DFT results

Within r2SCAN meta-GGA, Si impurity at the (21-31) twin boundary of hcp Ru (on the Ru site under the strongest compression, 1 solute/0.93 nm²) (remark: this method missed its lab check) is found to have a segregation energy from a substitutional site in bulk Ru (negative if bound) of -0.30 eV.